DFT results

Q: What does r2SCAN+D3(BJ) give for PtAgCu2 in I4/mmm?
A: The ab-plane ρ × λ is 12.22 10⁻¹⁶ Ω m² and the c-axis resistivity–mean free path product is 8.668 10⁻¹⁶ Ω m².